association of [Sn(NH3)2(H2O)2]²⁺ and NH3 yielding [Sn(NH3)3(H2O)2]²⁺ in aqueous medium
functional: PBE0-D3(BJ)/SMD//B3LYP-D4 with 12 explicit outer waters
remark: the same calculation in ωB97M-V/SMD missed its lab check; the method's mean absolute error on like measurements is 2.2 log units
log10 of the complex formation constant at 25 °C: 2.4

inner-sphere complexation of [Ni(H2O)6]²⁺ with Cl⁻ in water to give [NiCl(H2O)5]⁺ and H2O
functional: LC-ωPBE-D3(BJ)/SMD//B3LYP-D4 with no outer waters
remark: the same calculation in ωB97M-V/SMD missed its lab check; the method's mean absolute error on like measurements is 8.8 log units
log10 of the complex formation constant at 25 °C: 9.5